orthorhombic Y₈C₂BiPb₃ (No. 38), ε_biax = +1.6% in the (001) plane | HSE12s | calculated band gap Eg 0.0 eV
La2GeCl2 (R-3m), +2.4% biaxial strain in the (0001) plane, other dimensions held | PBEsol+D3(BJ) | calculated band gap Eg 0.5 eV
hexagonal AlZnY (No. 194), ε_biax = -3.6% in the (0001) plane | N12-SX | calculated band gap Eg 0.0 eV
cubic PbFeBa₂O₆ (No. 225), under 6 GPa pressure | HSE12s (remark: not the ground state) | calculated band gap Eg 0.0 eV
triclinic C₈H₁₆N₂O₈S₂ (No. 2), under 4.5 GPa pressure | DD-r2SCANH | calculated band gap Eg 6.1 eV
tetragonal ordered Mg₀.₂₅Cd₀.₅Zn₀.₂₅S (No. 111) | GAM | calculated band gap Eg 2.0 eV
CsCrTe2 (R3m), at 0.5 GPa | PBEsol+DMFT | calculated band gap Eg 0.8 eV
zinc-blende cadmium selenide, ε_biax = +0.8% in the (110) plane | HSE | calculated band gap Eg 1.4 eV; vs expt.: unstrained CdSe (zincblende, F-43m): band gap 1.7 eV (300 K)
rhombohedral ordered CdHf₀.₅Ti₀.₅O₃ (No. 146), +1.5% strain applied along the [0001] axis | r²SCAN | calculated band gap Eg 3.5 eV
monoclinic RhNiCo₂W₂ (No. 5), ε_biax = +1.6% in the (001) plane | HSE | calculated band gap Eg 0.0 eV
rhombohedral SnTiZrS₆ (No. 148), R-3 configuration, 0% heteroatomic pairs | r2SCAN+D3(BJ) | calculated band gap Eg 0.7 eV
monoclinic Pb₅Si₄C₃ (No. 6), under 0.5 GPa pressure | HSE | calculated band gap Eg 0.0 eV
tetragonal GaInCuAgSe₄ (No. 82), +3% biaxial strain parallel to (100), zero out-of-plane strain | r2SCAN0 | calculated band gap Eg 1.8 eV
trigonal ZrSrTeO₆ (No. 149) | r²SCAN | calculated band gap Eg 3.4 eV
tetragonal Sc₄CAs₂ (No. 139), cell parameters taken from Sc₄CSb₂ | GGA-PBEsol | calculated band gap Eg 0.0 eV
monoclinic Ga₃BP₂Sb₂ (No. 8), shear strain of +3% between the [100] and [010] directions | SG4 | calculated band gap Eg 0.0 eV
triclinic C₁₃H₆S₁₂ (No. 2) | HSE06+D3 | calculated band gap Eg 2.0 eV
monoclinic C₁₁H₇N (No. 4), under 6 GPa pressure | HSE06+D3 | calculated band gap Eg 3.0 eV
La3PtPd8 (R-3m) | HSE | calculated band gap Eg 0.0 eV
Rb2CuVCl6 (P-3m1) | HSE | calculated band gap Eg 1.7 eV
rhombohedral TcCaF₆ (No. 148), -3% biaxial strain parallel to (0001), zero out-of-plane strain | LDA | calculated band gap Eg 0.0 eV
Ta2TiMo9 (Immm) | HSE | calculated band gap Eg 0.0 eV
tetragonal NiNdO₂ (No. 123) | GGA-PBEsol | calculated band gap Eg 0.0 eV
hexagonal Au₂BaSi (No. 194) | HSE | calculated band gap Eg 0.0 eV